First-principles data

r2SCAN gives the lithium silver sulfide LiAgS (No. 216) a volumetric mass density of 4.584 g/cc, a mean nearest-neighbor separation of 2.585 Å, a length of lattice vector a of 5.970 Å and a mean distance d_avg of the 8 nearest atoms from the S site of 2.585 Å.

PBEsol gives the rubidium cadmium tin bromide Rb2CdSnBr6 (No. 146) a volumetric mass density of 4.274 g/cc, a mean nearest-neighbor separation of 2.903 Å, a length of lattice vector a of 7.951 Å, a unit-cell edge length c of 18.77 Å and a mean distance d_avg of the 6 nearest atoms from the Rb site of 3.583 Å.

PBEsol predicts that Cs2Ga2Br3Cl3 (No. 1) has a volumetric mass density of 3.420 g/cc, a mean nearest-neighbor separation of 2.546 Å, a length of lattice vector a of 6.386 Å, a b lattice parameter of 7.265 Å, a unit-cell edge length c of 8.476 Å and a mean Br NN distance of 2.391 Å.

r2SCAN predicts that the cesium rubidium calcium bromide CsRbCaBr4 (No. 107) has a volumetric mass density of 3.390 g/cc, a mean nearest-neighbor separation of 3.031 Å, a length of lattice vector a of 5.651 Å, a unit-cell edge length c of 17.73 Å and a d_avg (Br site to first-shell neighbours) of 2.843 Å.